With PBEsol, we obtain for HTeY (#187) a Debye temperature ΘD from the average sound velocity of 375.1 K.
Calculations on AlCd2O2P (#36) with PBEsol yield a Debye temperature ΘD from the average sound velocity of 280.0 K.
Calculations on ClCs4I4K (#71) with MACE-MPA-0 (machine-learned potential) yield a Debye temperature ΘD from the average sound velocity of 99.21 K.
With PBEsol, we obtain for F6KTa (#166) a Debye temperature ΘD from the average sound velocity of 135.2 K.